DFT results

formula  space group  case  theory  remark  result
clean W(110)  -  MoO2Cl2 adsorbed on a full inhibitor layer of dichlorodimethylsilane (bound by SiMe2Cl2 → SiC2H6* + 2 Cl*; 2.0 per nm²), less one molecule per cell,, 1.48 nm² supercell  transition-state theory on r²SCAN+rVV10  not checked against measurements; with estimated vibrations  Arrhenius activation energy Ea,des for desorption of the intact molecule, T = 400 °C 4.89 eV; log10(A_des / s⁻¹) for molecular desorption at 400 °C 18.0; log10 of the molecular desorption rate constant in s⁻¹ at 250 °C -29.2; log10 of the molecular desorption rate constant in s⁻¹ at 400 °C -18.6; log10 of the molecular desorption rate constant in s⁻¹ at 550 °C -12.0
wurtzite BeO  No. 186  substitutional B impurity at the Be site, charge state -1, off-center B, free-carrier scattering neglected, defect concentration 1×10²⁰ cm⁻³, directionally averaged  PBEsol (partly with r²SCAN force constants) + T-matrix and Boltzmann transport  the same calculation in r2SCAN missed its lab check on dopants that give free carriers  phonon thermal conductivity at room temperature with the defect's mass mismatch but unchanged force constants 368 W/m-K
OH-terminated amorphous HfO2 (6.7 OH nm⁻²)  -  H2O adsorbed on a full inhibitor layer of bis(dimethylamino)dimethylsilane (bound by SiMe2(NMe2)2 + H* → SiC4H12N* + C2H7N; 1.7 per nm²), 1.19 nm² surface unit cell, gas-phase pressure of 10 Pa  transition-state theory on r²SCAN+rVV10  this method missed its lab check on layers' densities and losses; one patch of a glass that a learned potential made  log10 of the equilibrium site occupancy (fraction of sites) by the intact molecule at 250 °C, neglecting reactions -5.9
Mg atom inserted into amorphous SiO2  -  charge state q = 0, lowest-energy site per supercell, averaged over supercells  PBEsol on r²SCAN geometries  not checked against measurements; a learned potential made the glass  formation energy with μ_Mg = E(bulk Mg) 0.48 eV; solution energy relative to an isolated Mg atom -1.23 eV
gas-phase reaction between RuOF4 and BH3 yielding the addition product RuH(BH2O)F4  -  -  PBE0-D3(BJ) on a saddle from the learned potential OrbMol-v2  not checked against measurements; DFT didn't confirm this saddle  transition-state energy without ZPE or thermal corrections vs. the free reactants (singlet route, step 1 of 2) 0.3 kJ/mol; transition-state energy without ZPE or thermal corrections vs. the free reactants (singlet route, step 2 of 2) -30.4 kJ/mol
amorphous 1:3:2 indium-gallium-zinc oxide  -  Zn atom (bonded to 4 O; 3.37 Å from the defect) at an O vacancy holding one H (charge +1; as H on metal; the missing O was bonded to 1 In and 2 Ga; nearest metals Ga at 1.8 Å, In at 2.1 Å, Ga at 2.8 Å, Ga at 3.2 Å and Ga at 3.2 Å)  HSE06 on r²SCAN geometries  such values missed their lab check; a learned potential made the glass  ⁶⁷Zn quadrupolar coupling constant C_Q 21.1 MHz
the first transition state in the aqueous oxidation of the Si-Si bond of SiH(OSiH3)(SiH3)-SiH3 (a cluster model of silicon's native oxide) by peracetic acid  -  3 further explicit waters, etchant at 1 mol/L, multistep oxidation; at this point: Si-O forms and 2 H transfers  ωB97M-V/SMD//B3LYP-D4  -  Wiberg bond index (WBI) for the Si-Si bond to the departing group 0.95; intrinsic atomic orbital (IAO) charge on the Si center 0.70 e; q_IAO(leaving Si) 0.34 e; WBI(Si–O, forming) 0.30
gas-phase dissociative electron attachment e⁻ + PH2(NHMe) → PH2⁻ + NHMe  -  -  ωB97M-V//ωB97X-D3(BJ)  not checked against measurements  thermochemical threshold at 0 K 1.86 eV
dimerized (100) surface of Si0.5Ge0.5 with (2×1) periodicity and one hydrogen atom adsorbed on each dimer atom  -  surface Ge atom (bonded to 3 Ge, and to Ru of the adsorbate; 1.2 Å below the adsorbate-free surface's top heavy atom) beside reacted RuO4 (split into O3Ru (on Ge and Si) and O (on Si)), 0.82 nm⁻² coverage  r²SCAN on r²SCAN+rVV10 geometries  one random arrangement of the alloy; other products may be lower  atoms-in-molecules (AIM) charge on Ge in the ground state 0.15 e; Ge Bader charge (core-hole state, incl. hole charge) -0.18 e
an interstitial O2 molecule in amorphous In-Ga-Zn oxide (In:Ga:Zn = 2:1:3)  -  charge -1, as a superoxide ion, with O bonded to Zn at 2.07 Å, Zn at 2.15 Å, and O bonded to Zn at 2.14 Å, Zn at 2.37 Å  DFT-r2SCAN  a learned potential made the glass  d(O–O) 1.330 Å; highest local vibrational mode frequency of the defect (harmonic, frozen host) 1153 cm^-1; mean atoms-in-molecules (AIM) charge of that oxygen -0.42 e
interstitial metal impurity, K, in hydrogenated amorphous Si with 10 at.% H  -  net charge +1, Fermi energy at midgap, cell average over ground-state sites  HSE06 on r²SCAN geometries  not checked against measurements; a learned potential made the glass; the glass settled further in some cells  solution energy relative to an isolated K atom -2.05 eV
amorphous 2:2:1 indium-gallium-zinc oxide  -  In atom (with a share of the trapped electrons; neighbours O at 2.13, 2.15, 2.16 and 2.44 Å; nearest metal Ga at 2.69 Å; 3.5 Å from the defect) at interstitial H (charge -1; as a hydroxyl; nearest metals Zn at 2.5 Å, In at 2.6 Å, In at 2.6 Å, Zn at 2.9 Å and Ga at 3.0 Å)  DFT-r2SCAN  such values missed their lab check, which had only other elements; a learned potential made the glass; metals trap two of the electrons, and in HSE06 such forms are almost never as stable as charge +1; includes a lasting rearrangement of the glass; the sign means little, as η is near 1  ¹¹⁵In C_Q 207 MHz; quadrupolar asymmetry parameter ηQ 0.88